First-principles data

Formula & Symmetry & Case & lab value & Theory & Remark & Result \\
\hline
Hf3ZrC2 & Pm, monoclinic & uniaxially strained by -2% along [010] & - & DFT-PBEsol & - & cell volume per atom 16.0 A^3/atom \\
Zr3AlN & Cmcm & +3% uniaxial strain along [001], other dimensions held & - & DFT-PBEsol & - & average DOS within approximately ±0.2 eV of the Fermi level 0.616 states/eV per atom; E_strain 11.22 meV per atom; longitudinal stress in uniaxial tension (+) or compression (−) 6.999 GPa \\
Pb2Cr3As2O2 & I-4m2, tetragonal & (001) biaxial strain, ε = -1% & - & DFT-PBEsol & - & strain perpendicular to the (001) plane 2.097 % \\
TiSiC2 & R3m & - & - & SevenNet-0 (machine-learned potential) & - & elastic constant C11 290.1 GPa; elastic constant C12 165.9 GPa; elastic constant C13 140.1 GPa; elastic constant C33 332.8 GPa; elastic constant C44 -93.05 GPa \\
Pd5PbAs & P4/mmm, tetragonal & - & - & PET-MAD-S 1.6 (machine-learned potential) & - & formation energy per atom -0.39 eV/atom \\
Sr2AuZn & P21/m & +0.75% biaxial strain in the (001) plane & - & DFT-PBEsol & - & cell volume per atom 29.4 A^3/atom \\
W4Cr9 & R-3m & -0.8% biaxial strain in the (0001) plane & - & DFT-r2SCAN & - & cell volume per atom 12.7 A^3/atom \\
Cd2SnSe3S & Cm, monoclinic & uniaxially strained by +1.2% along [001] & - & DFT-HSE06 & - & cell volume per atom 29.7 A^3/atom \\
CI3F & Pnma, orthorhombic & at p = 4.5 GPa & - & r2SCAN+rVV10 & doubtful & harmonic mean of the directional hole effective masses 0.779 m_0 \\
Ag2BaNb2O7 & I4/mmm & - & - & DFT-HSE06 & doubtful: it includes the strain energy of another functional's geometry & formation energy per atom -2.22 eV/atom \\
YbPt & Pm-3m, cubic & (111) biaxial strain, ε = +2.4% & - & MGGAC & 4f levels left out & calculated bandgap 0.00 eV \\
Au3GaSbBi & P2_1/m, monoclinic & - & - & WC & - & average DOS within approximately ±0.4 eV of the Fermi level 0.373 states/eV per atom \\
PdCoIn4 & P4/mmm, tetragonal & - & - & PET-OMat-S (machine-learned potential) & - & cell volume per atom 21.2 A^3/atom \\
YPd2Zn & P6_3/mmc, hexagonal & - & - & DFT-HSE06 & doubtful: it includes the strain energy of another functional's geometry & formation energy per atom -0.95 eV/atom \\
CaTiPb2O6 & F-43m & - & - & DFT-r2SCAN & - & calculated smallest valence-to-conduction band gap at the same k-point 2.398 eV \\
Hf6AlGaN & F-43m & on the lattice of Hf6InGaN & - & DFT-HSE06 & - & average DOS within approximately ±0.2 eV of the Fermi level 0.618 states/eV per atom \\
Ta5Nb4 & Fmmm, orthorhombic & - & - & OFR2 & doubtful: it includes the strain energy of another functional's geometry & formation energy per atom 0.00 eV/atom \\
chalcopyrite copper aluminum ditelluride & - & uniaxially strained by -1.6% along [100] & unstrained CuAlTe2 (I-42d): band gap = 2.06 eV & DFT-HSE06 & - & calculated smallest valence-to-conduction band gap at the same k-point 2.235 eV; E_strain 1.082 meV per atom; longitudinal stress in uniaxial tension (+) or compression (−) -0.767 GPa \\
HfZr2VN4 & Cm, monoclinic & uniaxially strained by -1.5% along [100] & - & DFT-PBEsol & - & unit-cell parameter a 5.376 Å; cell length b 3.166 Å; length of lattice vector c 10.34 Å; theoretical density 8.960 g/cm3; average nearest-neighbour interatomic distance 2.184 Å; shortest N–neighbor distance in the first coordination shell 2.107 Å \\
MgHgSi2P4 & I-4, tetragonal & - & - & SOGGA11 & doubtful: it includes the strain energy of another functional's geometry & formation energy per atom -0.27 eV/atom \\
CaIn2Sb & P4/mmm, tetragonal & - & - & DFT-PBEsol & - & formation energy per atom -0.45 eV/atom \\
V5Te8 & C2/m, monoclinic & - & - & DFT-PBEsol & - & cell volume per atom 23.3 A^3/atom \\
La3Pt2AuIn3 & P-62m, hexagonal & - & - & DFT-HSE06 & - & formation energy per atom -1.04 eV/atom \\
Hf4NbMoN6 & Amm2, orthorhombic & - & - & PET-OMat-S (machine-learned potential) & - & formation energy per atom -1.42 eV/atom \\
Sr2Sn3O8 & C2/m, monoclinic & - & - & DFT-HSE06 & - & formation energy per atom -2.19 eV/atom \\
Sc3TiSn2N2 & P3m1, trigonal & (0001) biaxial strain, ε = +0.8% & - & r2SCAN+D3(BJ)-ATM & - & average DOS within approximately ±0.2 eV of the Fermi level 0.390 states/eV per atom; E_strain 1.870 meV per atom; ⟨σ_∥⟩ (tension positive) 2.240 GPa \\
Cu2GeAs2 & I-42d & - & - & DFT-HSE06 & doubtful: it includes the strain energy of another functional's geometry & formation energy per atom 0.00 eV/atom \\
Pb2SiGe2 & R3m, rhombohedral & - & - & DFT-r2SCAN & - & formation energy per atom 0.27 eV/atom \\
C22H10Cl4N2 & P-1, triclinic & at p = 3 GPa & - & rVV10 & doubtful & harmonic mean of the directional hole effective masses 1.542 m_0 \\
Zr2InTe4 & P2/m & - & - & DFT-HSE06 & - & B_0 26 GPa \\
cubic antiperovskite Sr3SnO & - & (001) biaxial strain, ε = -1% & - & DFT (LDA) & - & cell volume per atom 25.0 A^3/atom \\
RbCl2 & I4/mmm, tetragonal & (110) biaxial strain, ε = +3% & - & DFT (LDA) & - & calculated smallest valence-to-conduction band gap at the same k-point 2.865 eV \\